| compound | symmetry | theory | remark | result |
|---|---|---|---|---|
| MgNiIr | Imma | r2SCAN+rVV10 | - | volume 14.3 Å³ per atom |
| Y3Te2 | Pnma | r2SCAN+rVV10 | - | volume 28.3 Å³ per atom |
| Li6Ba2Mg | C2/m | r2SCAN+rVV10 | - | volume 30.9 Å³ per atom |
| Y3PtGe2 | Pnma | r²SCAN | the magnetic order is undecided | largest atomic moment 0.08 μB; magnetisation 0.06 T; size of the spin polarisation at Fermi level 22 % |